Task: estimate the r2SCAN+U+rVV10 result for Ca4CoO5 in R3m.
Answer: formation energy -2.83 eV/atom

Q: What does r2SCAN+D4 give for CuF in P3_121, No. 152?
A: The net magnetic moment is 0.00 μB/atom.

Task: estimate the RPBE result for Lu7Na2K3O13 in Pmn2_1, No. 31 (compare: mixture).
Answer: volume in RPBE 15.28 Å³ per atom and formation energy in RPBE -2.708 eV per atom

Task: estimate the HSE06 result for Ta2Hf2Sr2O11 in P2_1/c, No. 14.
Answer: calculated least direct gap 5.15 eV, calculated band gap with spin-orbit coupling 5.07 eV, density 8.25 g/cm³ and energy above competing phases 26 meV/atom

Task: estimate the r2SCAN+U result for manaksite (MnNaKSi4O10).
Answer: formation energy -2.87 eV/atom

Task: estimate the PBE result for CrReMn2H2 in C2/m.
Answer: net magnetic moment 0.00 μB/atom

Q: What does r2SCAN+U give for Cd5Ni2O8 in Immm?
A: The density is 7.13 g/cm³ and the energy above competing phases is 63 meV/atom.

Task: estimate the DD-RSH-CAM with spin-orbit coupling result for CdNaOF in P4/nmm, No. 129.
Answer: calculated excess of the least direct gap over the band gap by DD-RSH-CAM 1.64 eV

Task: estimate the r2SCAN result for Sc9Y3Ge4 in P4mm, No. 99.
Answer: volume 23.2 Å³/atom

Q: What does HSE06 give for CsKTe in Pnma?
A: The calculated band gap is 2.88 eV.

Q: What does r2SCAN give for TcKCl4 in Cm, No. 8?
A: The calculated least direct gap is 0.60 eV.

Task: estimate the r2SCAN result for Mg7Si2O14H6 in P6_3, No. 173.
Answer: density 2.98 g/cm³, energy above competing phases -2 meV/atom and cohesive energy 5.05 eV/atom
In experiments on it, the density is 2.96 g/cm³ (phase A).

Q: What does PBEsol give for CuSr2F6 in Cmce, No. 64 (remark: the magnetic order is undecided)?
A: The net magnetic moment is 0.11 μB/atom.

Task: estimate the r2SCAN result for RhCr3N in Pm-3m, No. 221.
Answer: density 7.48 g/cm³, energy above competing phases 69 meV/atom, cohesive energy 4.47 eV/atom and states at Fermi level 0.74 per eV per atom

Q: What does r2SCAN give for AgNaO2 in P2_1/c, No. 14?
A: The volume is 12.9 Å³/atom.

Q: What does r2SCAN+rVV10 give for defect chalcopyrite Ga2ZnTe4?
A: The volume is 30.1 Å³/atom.

Task: estimate the AFQMC on cohesion (against r2SCAN) result for AlPO4 in I-4, No. 82.
Answer: correction by AFQMC to the cohesive energy 0.00 eV per atom

Task: estimate the r2SCAN result for LaLi2Ge2 in I4/mmm, No. 139.
Answer: density 4.81 g/cm³, cohesive energy 3.65 eV/atom and states at Fermi level 0.272 per eV per atom

Task: estimate the HSE06+D3 result for β-PbO.
Answer: calculated band gap 2.94 eV
In the lab, it shows a band gap of 2.7 eV (orthorhombic, indirect).

Q: What does HSE06 give for NbLuBa2O6 in R-3, No. 148?
A: The calculated band gap is 4.62 eV.

Q: What does r2SCAN+rVV10 give for Sr2BaBr6 in I4/mmm, No. 139?
A: The net magnetic moment is 0.00 μB/atom.

Task: estimate the PBEsol, harmonic result for CrAsO4 in P-42_1m, No. 113.
Answer: lowest optical phonon at Γ (negative if imaginary) by PBEsol 118 cm⁻¹, highest phonon at Γ without the LO shift by PBEsol 781 cm⁻¹, lowest phonon among the waves that double the cell (negative if imaginary) by PBEsol 116 cm⁻¹, most imaginary phonon (negative, or 0 if there is none) by PBEsol 0 cm⁻¹, top of the phonon spectrum by PBEsol 785 cm⁻¹ and mean phonon frequency by PBEsol 420 cm⁻¹

Task: estimate the r2SCAN+U result for FeCoF6 in P-1, No. 2.
Answer: calculated least direct gap 2.32 eV

Q: What does r2SCAN give for Sn2Co4NbY in I4_1/amd, No. 141?
A: The density is 8.75 g/cm³, the energy above competing phases is 88 meV/atom, the cohesive energy is 4.74 eV/atom and the states at Fermi level is 0.14 per eV per atom.